First-principles data

According to optB88-vdW on rev-vdW-DF2 geometries, an ordered monolayer of the phosphonic acid C6H2F5O3P (R-PO(OH)2 → RPO3H* + ½ H2, R = pentafluorophenyl) on unmodified rhodium (111) (2.68 × 10¹⁴ molecules/cm², 1 per cell) (remark: this kind of calculation missed its lab check; such changes were mostly too negative; noisy by about 0.05 eV) has a coating-induced work function change of -0.45 eV.